Computed values

PBEsol ΔSCF on HSE06 geometries run on HfO2/GaAs(110), As atom (bonded to 3 Ga at 2.42 to 2.46 Å; 0.0 Å from the defect's centre; 0.7 Å into the GaAs from the interface) at an As dangling bond (backed by three Ga) (charge -1; 0.7 Å into the GaAs from the interface) in a stack (remark: atoms' shifts narrowly missed their lab check; one small model of the interface) finished: As 3d XPS chemical shift relative to the average binding energy inside defect-free GaAs = -0.67 eV, initial-state term of the As 3d XPS chemical shift, measured from the mean peak position within the GaAs layer of the defect-free model = -0.71 eV, screening contribution to the As 3d core-level shift, referenced to the average inside the GaAs without the defect = 0.04 eV